{"compound": "slab model of the orthorhombic Pca21 HfO₂ (010) surface (free-standing, 6 cation layers)", "system": "polar axis c, 2×1 cell, bare, doped with 1 La for Hf and 1 interstitial H per 53 Å² cell, dopants in the second cation layer at the face with the higher vacuum level before doping", "method": "PBEsol on r2SCAN+rVV10 geometries", "remark": "not checked against measurements", "solution energy (taking up hexagonal La2O3 and H2O and giving off monoclinic HfO2) [eV per La]": -0.935, "change on doping in the vacuum-level step (face with the higher vacuum level before doping minus face with the lower vacuum level before doping) [eV]": -0.02}